LDA predicts that tetragonal (P42/nmc) HfO₂ doped with 12.5 at.% Ti (cation basis) (ε_xx = ε_yy = 0% referred to the polar phase's (001) plane, this phase's own lowest-energy orientation, one SQS realization, Hf₂₈Ti₄O₆₄) (remark: not checked against measurements; the tetragonal cell is distorted, and is tetragonal only on average) has a shortest axis of the pseudocubic unit cell of 4.937 Å, a pseudocubic lattice parameter b_pc, with a_pc ≤ b_pc ≤ c_pc of 5.011 Å and a longest pseudocubic lattice parameter of 5.156 Å. LDA predicts that vacancy-compensated Sc-doped ZrO₂ in the antipolar Pbca structure, 6.25% Sc on cation sites, 1.56% V_O on O sites (ε_xx = ε_yy = -1% referred to the polar phase's (001) plane, this phase's own lowest-energy orientation, one SQS realization, Zr₃₀Sc₂O₆₃) (remark: not checked against measurements) has a shortest axis of the pseudocubic unit cell of 4.965 Å, a pseudocubic lattice parameter b_pc, with a_pc ≤ b_pc ≤ c_pc of 5.068 Å and a longest pseudocubic lattice parameter of 5.149 Å.